First-principles data

According to DFT (r2SCAN), SrAg4Sn2 in P42/mnm, #136 has a real part of the relative permittivity at 633 nm of -4.4 and an imaginary permittivity ε″ at 633 nm of 19.
According to DFT (r2SCAN), Cu2AgGa in Pmmn has a real part of the relative permittivity at 633 nm of -15 and an imaginary permittivity ε″ at 633 nm of 6.5.
At the DFT (r2SCAN) level, Sc4Rh3Ir in I4/mmm, #139 shows a real part of the relative permittivity at 633 nm of -7.5 and an imaginary permittivity ε″ at 633 nm of 11.
At the DFT (r2SCAN) level, Zr4PdC2 in Cmcm, #63 shows a real part of the relative permittivity at 633 nm of 0.96 and an imaginary permittivity ε″ at 633 nm of 13.
At the DFT (r2SCAN) level, SrAu4Al2 in I4/mmm, #139 shows a real part of the relative permittivity at 633 nm of -12 and an imaginary permittivity ε″ at 633 nm of 21.
According to DFT (r2SCAN), ThTl3 in Pm-3m, #221 has a real part of the relative permittivity at 633 nm of -15 and an imaginary permittivity ε″ at 633 nm of 18.
At the DFT (r2SCAN) level, ZrTi2S in Pnma shows a real part of the relative permittivity at 633 nm of 4.3 and an imaginary permittivity ε″ at 633 nm of 26.
According to DFT (r2SCAN), Zr5Ru6Sb in Immm, #71 has a real part of the relative permittivity at 633 nm of 13 and an imaginary permittivity ε″ at 633 nm of 22.
At the DFT (r2SCAN) level, BaCo2Ga9 in P6/mmm shows a real part of the relative permittivity at 633 nm of -2.0 and an imaginary permittivity ε″ at 633 nm of 36.
At the DFT (r2SCAN) level, Sc6IrAg5 in Immm shows a real part of the relative permittivity at 633 nm of -2.9 and an imaginary permittivity ε″ at 633 nm of 8.5.
At the DFT (r2SCAN) level, HfRu6P4 in P-6m2, #187 shows a real part of the relative permittivity at 633 nm of 11 and an imaginary permittivity ε″ at 633 nm of 27.
According to r2SCAN+rVV10, Y4Bi3As in Cmmm, #65 has a real part of the relative permittivity at 633 nm of 8.5 and an imaginary permittivity ε″ at 633 nm of 12.
At the r2SCAN+rVV10 level, Hg2InSe in C2/m, #12 shows a real part of the relative permittivity at 633 nm of 11 and an imaginary permittivity ε″ at 633 nm of 18.
At the DFT (r2SCAN) level, Ti2CoNi in P4/mmm shows a real part of the relative permittivity at 633 nm of 7.2 and an imaginary permittivity ε″ at 633 nm of 12.
According to DFT (r2SCAN), Nb2W in I4/mmm, #139 has a real part of the relative permittivity at 633 nm of -2.0 and an imaginary permittivity ε″ at 633 nm of 24.
At the DFT (r2SCAN) level, BaPd5As3 in Cmcm, #63 shows a real part of the relative permittivity at 633 nm of -3.4 and an imaginary permittivity ε″ at 633 nm of 19.